Computed values

monoclinic ZrO2 (P2_1/c), nitrogen dopant on an oxygen site (NO), charge +2, spin 1/2, on the O site with 3 Zr at a mean 2.09 Å, about C1 symmetry, nucleus: Zr with 7 O at 2.07 to 2.30 Å, 3.13 Å from the atom with the most spin by HSE06 hybrid DFT (remark: the isotropic part is numerically unsure by about 3 MHz; the isotropic part lacks core polarization) => A(⁹¹Zr) principal value (smallest in magnitude) -10.7 MHz, intermediate-magnitude principal value of the ⁹¹Zr hyperfine tensor -10.7 MHz, largest-magnitude principal value of the ⁹¹Zr hyperfine tensor -16.2 MHz
SiO2/Si(001) stack (structure 2), Si atom (bonded to 2 O at 1.61 to 1.63 Å and 2 Si at 2.32 to 2.35 Å; 2.3 Å from the defect's centre; 1.3 Å into the Si from the interface) at a regular Si-Si bond with added H (charge 0; spin moment 1 μB; 1.8 Å into the Si from the interface) in a stack by r²SCAN ΔSCF on HSE06 geometries (remark: atoms' shifts narrowly missed their lab check; one small model of the interface; the mean of any spin-split line; atoms move off their sites; the passivant doesn't stay bonded at the defect; the named bond stays whole, and another breaks; the frozen core made Si's shifts 12% too large in test molecules) => Si 2p core-level shift relative to the mean binding energy inside defect-free Si 1.60 eV
pristine W(110), full inhibitor layer of trimethylamine (bound by NMe3 → C3H8N* + ½ H2), lateral cell area 1.48 nm², 3.4 molecules per square nanometre by optB88-vdW//r²SCAN+rVV10 (remark: r2SCAN+rVV10 missed its lab check on layers' densities and losses; its electronic state is in doubt) => reaction energy per molecule, averaged over the layer -0.88 eV, ΔEr of re-attaching the weakest-held molecule -0.47 eV
Ti + Co system (two neutral atoms in free space), vs. Ecm, classical scattering on the repulsive part of V(r), lowest state found by scalar-relativistic MP2 (remark: not checked against measurements; less sure, as one determinant describes the pair poorly; far from CCSD(T), as second order isn't enough) => diffusion cross-section Q⁽¹⁾ at E = 100 eV 2.81 Å², diffusion cross-section Q⁽¹⁾ at E = 300 eV 1.79 Å², diffusion cross-section Q⁽¹⁾ at E = 1000 eV 0.996 Å², diffusion cross-section Q⁽¹⁾ at E = 3000 eV 0.509 Å²
bare Ru(0001) versus methylated amorphous SiO2 (a model of SiOCH), with 2.8 Si-CH3 and 1.4 OH per nm², initial uptake of bis(ethylcyclopentadienyl)ruthenium after the inhibitor 2,2,6,6-tetramethyl-3,5-heptanedione (enol) (100 Pa; a layer with a one-molecule gap in each cell wherever it stays), precursor at 10 Pa by transition-state theory on rev-vdW-DF2//r²SCAN+rVV10 (no better than guessing on published processes) (remark: this method missed its lab check on sticking probabilities; first steps on ideal surfaces, not a film's selectivity; one patch of a glass that a learned potential made; the slab may have a lower form; this approach missed its lab check on selectivity; uptake on Ru(0001) is rough; uptake on SiOCH may be too high) => lg of the substrate-to-substrate uptake rate ratio, Ru(0001) divided by SiOCH, T = 250 °C 16.0, lg of the substrate-to-substrate uptake rate ratio, Ru(0001) divided by SiOCH, T = 350 °C 12.7
CuAu-ordered GaAlAs2 (P-4m2), interstitial C, an ordered alloy by DD-RSH-CAM (remark: a lower state may be missing; this method missed its lab check) => max. stable charge state q 1 e, lowest stable charge state -2 e
P + Sr system (two neutral atoms in free space), lowest state found, referenced to the free atoms by scalar-relativistic PBE0 (remark: not checked against measurements) => interaction energy ΔE_int at 1.1 Å 79.47 eV, interaction energy ΔE_int at 1.2 Å 52.24 eV, interaction energy ΔE_int at 1.3 Å 34.37 eV, interaction energy ΔE_int at 1.4 Å 22.77 eV, interaction energy ΔE_int at 1.5 Å 15.23 eV, interaction energy ΔE_int at 1.6 Å 10.23 eV
W adatom on free-standing 1L 1H-WSe2 with one top-face Se atom exchanged for O by rev-vdW-DF2 on r²SCAN+rVV10 geometries (remark: not checked against measurements; the top is a crossing of two electronic states; a trap on the path costs more to leave; from below, a trap on the path costs more to leave; assumes that the spin changes freely) => energy barrier for penetration through the sheet from above, measured from the landing site 1.65 eV
NH3(ads) on HfSi(210) (Si-term., b < c < a) by rev-vdW-DF2 (remark: this method missed its lab check on binding energies) => harmonic Gibbs free energy of adsorption at 10 Pa and 200 °C -0.19 eV, harmonic Gibbs free energy of adsorption at 10 Pa and 300 °C 0.02 eV, harmonic Gibbs free energy of adsorption at 10 Pa and 400 °C 0.23 eV
free-standing monolayer 1H-MoS2 at 4% biaxial tension with two S vacancies, one in each face and as close as possible, plus one adsorbed Li atom by HSE06+rVV10 on r²SCAN+rVV10 geometries (remark: not checked against measurements) => penetration barrier through the sheet from the landing site 1.76 eV
a-Ta2O5 with a surface OH coverage of 4.7 per nm², reaction [C4H9O3P]H* + MoCl5 → [C4H9O3P]MoCl4* + HCl at a full inhibitor layer of butylphosphonic acid (bound by BuPO3H2 + OH* → PC4H10O3* + H2O; 4.7 per nm²), less one molecule per cell,, 1.27 nm² supercell, gas pressure 10 Pa by transition-state theory on rev-vdW-DF2//r²SCAN+rVV10 (remark: not checked against measurements; from a constrained structure, not a true saddle; one patch of a glass that a learned potential made; the products lie above the transition state; the reference layer relaxed to a lower form; the slab has a lower form; with estimated vibrations) => Arrhenius activation energy for reaction from the adsorbed state (400 °C) 0.42 eV, log10 k_fwd (k_fwd in s⁻¹, adsorbed reactant) at 400 °C 10.1, log10 γ (γ = reaction probability per collision) at 400 °C -1.5
amorphous 2:1:2 indium-gallium-zinc oxide, Zn atom (neighbours O at 1.95, 1.99, 2.00 and 2.05 Å; H at 1.69 Å; nearest metal Zn at 2.96 Å; 1.69 Å from the defect) at interstitial H (charge 0; as H on metal; nearest metals Zn at 1.7 Å, In at 2.0 Å, Zn at 3.1 Å, In at 3.2 Å and Ga at 3.3 Å) by HSE06 on r²SCAN geometries (remark: a learned potential made the glass; the structure isn't a minimum in HSE06; the isotropic part lacks core polarization; this form is never the stable one in HSE06) => ⁶⁷Zn Fermi contact coupling constant -60.6 MHz, smallest-magnitude principal value of the ⁶⁷Zn hyperfine tensor -40.8 MHz, ⁶⁷Zn hyperfine principal value (intermediate in magnitude) -61.0 MHz, largest-magnitude principal value of the ⁶⁷Zn hyperfine tensor -80.0 MHz
beta-SiC, lead dopant on a silicon site (PbSi), neutral, defect concentration 1 × 10²⁰ cm⁻³ by HSE06 (partly with r²SCAN force constants) + T-matrix and Boltzmann transport (remark: the same calculation in r2SCAN missed its lab check; from a small supercell, whose images affect the defect strongly) => mean inverse phonon lifetime at 2 THz from the defect mass difference alone 4.6 ns⁻¹, mean inverse phonon lifetime at 3 THz from the defect mass difference alone 68 ns⁻¹, mean inverse phonon lifetime at 4 THz from the defect mass difference alone 880 ns⁻¹, mean inverse phonon lifetime at 6 THz from the defect mass difference alone 120 ns⁻¹, mean inverse phonon lifetime at 8 THz from the defect mass difference alone 64 ns⁻¹, mean inverse phonon lifetime at 12 THz from the defect mass difference alone 64 ns⁻¹
loss of F⁻ from gaseous C2F3I⁻ to give CFICF, parent molecule: trifluoroiodoethylene by ωB97M-V//ωB97X-D3(BJ) (remark: not checked against measurements) => dissociation energy D_0 3.09 eV
gas-phase reaction [CoI2]2 → 2 CoI2 by ωB97M(2)//PBE0-D3(BJ) (remark: not checked against measurements; a ground state's spin is unsure; spin-orbit coupling is treated only roughly) => 298 K dissociation enthalpy 137.0 kJ/mol
amorphous SiO2 with one OH group to six Si (modelled as Si36O75H6), reaction Si-OH + H2 → Si-H + H2O of one molecule with one Si-OH bond, lowest found in a search over such bonds by rev-vdW-DF2 on r²SCAN+rVV10 geometries (remark: barely checked against measurements; the glass is a bond-switching model; probably about 0.2 eV too low, to judge by coupled cluster on molecules) => barrier height ΔE‡ relative to the infinitely separated molecule and glass 2.10 eV